The etch step (*Si)SiH2(OH) + HF(g) + H2O(g) → *SiH + H2O(g) + SiH2F(OH)(g) (HF breaking the last Si-Si back bond, with H2O as the proton's relay) on Si(111) with one H on each top Si atom (1.15 nm^2 surface supercell) was studied in HSE06-D3(BJ)//r2SCAN+rVV10 (remark: not checked against measurements), where its co-adsorption energy of both molecules before reaction (negative if bound) equals -0.90 eV, its reaction energy (from the separated reactants to the separated products) equals -1.01 eV, its reaction energy (from the separated reactants to the adsorbed products, before desorption) equals -1.48 eV and its desorption energy of both gaseous products equals 0.47 eV.

The etch step (*O)2SiF2 + H2O(g) + H2O(g) → (*O)SiF2(OH) + *OH + H2O(g) (H2O breaking the Si-O back bond, with a second H2O as the proton's relay) on α-quartz SiO2(0001) with 9.7 geminal silanols per nm² (1.44 nm² cell) was studied in HSE06-D3(BJ)//r2SCAN+rVV10 (remark: not checked against measurements), where its co-adsorption energy of both molecules before reaction (negative if bound) equals -1.17 eV, its reaction energy (from the separated reactants to the separated products) equals 0.09 eV, its reaction energy (from the separated reactants to the separated products, at the best site found) equals -0.33 eV and its reaction energy (from the separated reactants to the adsorbed products, before desorption) equals -0.50 eV.

The etch step (*N)SiF3 + H2O(g) + H2O(g) → *NH + H2O(g) + SiF3(OH)(g) (H2O breaking the last Si-N back bond, with a second H2O as the proton's relay; once the site has reacted with 2 HF; the site also has a dative bond) on β-phase Si3N4(0001) with mixed surface termination, 6.0 NH2 plus 6.0 NH per nm² (1.50 nm^2 surface supercell) was studied in ωB97M-V//r2SCAN+rVV10 with a CCSD(T) cluster correction (remark: not checked against measurements; the reference surface relaxed to a lower form), where its co-adsorption energy of both molecules before reaction (negative if bound) equals -1.06 eV.